DFT results

## zinc-blende gallium arsenide, gallium-site silver (Ag_Ga), charge -1, spin 1/2, about C1 symmetry, nucleus: As with 3 Ga at 2.40 to 2.43 Å and 1 Ag at 2.51 Å, 4.09 Å from the atom with the most spin
r²SCAN on HSE06 geometries results
remark: sensitive to the k-mesh
⁷⁵As nuclear quadrupole coupling constant: -77.9 MHz
atomic spin population (Voronoi partitioning): 0.053 electrons